| formula | space group | method | remark | result | experiment |
|---|---|---|---|---|---|
| orthorhombic WSSe | Imm2 | PBE+D3(BJ) | - | calculated density 8.744 g/cc; average nearest-neighbor distance ⟨d$_{NN}$⟩ 2.447 Å; lattice parameter a 3.218 Å; lattice constant b 25.04 Å; cell length c 5.560 Å; ⟨d$_{NN}$⟩ (W site, 6-fold coordination) 2.472 Å | - |
| monoclinic ordered Li$_2$HgSi$_{0.5}$Ge$_{0.5}$O$_4$ | Pm | PBEsol | - | calculated density 5.920 g/cc; average nearest-neighbor distance ⟨d$_{NN}$⟩ 1.830 Å; lattice parameter a 5.177 Å; lattice constant b 6.599 Å; cell length c 5.400 Å; β (conventional cell) 90.08 deg | - |
| trigonal ordered PdPtSe$_{0.5}$S$_{0.5}$Te | P3m1 | PBE | - | calculated density 9.972 g/cc; average nearest-neighbor distance ⟨d$_{NN}$⟩ 2.693 Å; lattice parameter a 4.038 Å; cell length c 11.43 Å; ⟨d$_{NN}$⟩ (Pt site, 8-fold coordination) 2.727 Å | - |
| cubic Cu$_2$Se | Pn$\bar{3}$m | r²SCAN | - | calculated density 4.928 g/cc; average nearest-neighbor distance ⟨d$_{NN}$⟩ 2.242 Å; lattice parameter a 5.178 Å; ⟨d$_{NN}$⟩ (Se site, 4-fold coordination) 2.242 Å | Cu2Se (phase not stated): density = 6.8 g/cm³ |
| B2 TiAu | Pm-3m | PBEsol | doubtful | calculated density 12.15 g/cc | - |
| tetragonal Re$_5$As$_4$ | I4/m | PBE | - | calculated density 13.34 g/cc; average nearest-neighbor distance ⟨d$_{NN}$⟩ 2.519 Å; lattice parameter a 8.907 Å; cell length c 3.863 Å; avg. 1NN shell distance (Re site) 2.667 Å | - |
| SnReSe4 | P-3m1 | PBE+D3(BJ) | - | calculated density 7.727 g/cc; average nearest-neighbor distance ⟨d$_{NN}$⟩ 2.638 Å; lattice parameter a 3.571 Å; cell length c 24.16 Å; ⟨d$_{NN}$⟩ (Re site, 6-fold coordination) 2.553 Å | - |
| monoclinic WCr$_3$O$_{12}$ | Pm | rVV10 | - | calculated density 4.534 g/cc; average nearest-neighbor distance ⟨d$_{NN}$⟩ 1.690 Å; lattice parameter a 4.110 Å; lattice constant b 3.524 Å; cell length c 13.45 Å; β (conventional cell) 90.27 deg | - |